Q: What does PBEsol give for ZnCu₂Au (I4/mmm)?
A: The average DOS within approximately ±0.2 eV of the Fermi level is 0.286 states/eV per atom, the mean Fermi speed is 11.55 10⁵ m/s, the G_VRH is 38.26 GPa, the Hill Young's modulus EH is 106.0 GPa, the elastic modulus C11 is 180.3 GPa and the elastic modulus C12 is 144.8 GPa.

Q: What does mBEEF give for CaAgAl4 (F-43m) (remark: doubtful)?
A: The average DOS within approximately ±0.2 eV of the Fermi level is 0.658 states/eV per atom.

Task: estimate the PBEsol result for V2WIn (P4/mmm) (on the lattice of Ti2WIn).
Answer: average DOS within approximately ±0.2 eV of the Fermi level 1.028 states/eV per atom, mean Fermi speed 2.185 10⁵ m/s, spin polarisation of the electronic states near the Fermi level 14.21 % and largest atomic spin magnetic moment 0.206 Bohr magnetons

Q: What does PBEsol give for Mn₂MgP₂ (P3̄m1)?
A: The average DOS within approximately ±0.2 eV of the Fermi level is 0.689 states/eV per atom, the spin polarisation of the electronic states near the Fermi level is -35.26 %, the G_VRH is 41.10 GPa, the Hill Young's modulus EH is 109.9 GPa, the elastic modulus C11 is 202.5 GPa and the elastic modulus C12 is 138.2 GPa.

Task: estimate the r2SCAN result for D019 WCo3 (P63/mmc).
Answer: average DOS within approximately ±0.2 eV of the Fermi level 0.588 states/eV per atom, spin polarisation of the electronic states near the Fermi level 18.57 % and largest atomic spin magnetic moment 0.737 Bohr magnetons

Q: What does PBEsol+SOC give for AuAg (Fd-3m) (remark: doubtful)?
A: The average DOS within approximately ±0.2 eV of the Fermi level is 0.316 states/eV per atom.

Task: estimate the r2SCAN result for HfAu4Ag (C2/m).
Answer: average DOS within approximately ±0.2 eV of the Fermi level 0.499 states/eV per atom, direction-averaged ωp 5.405 eV and ρ0λ averaged over transport directions 11.47 10⁻¹⁶ Ω m²

Task: estimate the WC result for Cu₃Rh (Pmm2).
Answer: average DOS within approximately ±0.2 eV of the Fermi level 0.696 states/eV per atom